## a-InGaZnO$_{4}$ cooled at a rate of 270 × 10¹² K/s, O atom (bonded to 1 In and 3 Zn; 3.28 Å from the defect) at an O vacancy (charge +2; the missing O was bonded to 1 In, 1 Ga and 2 Zn; nearest metals In at 2.2 Å, Ga at 2.4 Å, Zn at 2.4 Å, Zn at 2.5 Å and In at 3.6 Å)
HSE06 on r²SCAN geometries results
remark: such values missed their lab check; a learned potential made the glass; the sign means little, as η is near 1
¹⁷O NMR quadrupolar coupling parameter C_Q: 2.89 MHz